Computed values

At the r²SCAN level, orthorhombic PtZrSiGe (Pmn21, No. 31) (remark: doubtful: it includes the strain energy of another functional's geometry) shows a ΔE_mix vs. Pmn21 ZrPtSi2 and Pmn21 ZrPtGe2 of 17.12 meV atom⁻¹.